{"compound": "a Si vacancy near the interface of nitrided SiO2 on the polar faces of 4H-SiC", "system": "3.2 Å into the 4H-SiC from interface 1, the Si face, (0001), of 4H-SiC against nitrided SiO2, at a site bonded to 4 C", "method": "r²SCAN", "remark": "one site in one model; the same calculation in HSE06 missed its lab check", "-2/-3 trap level above the valence band edge of 4H-SiC [eV]": 2.41}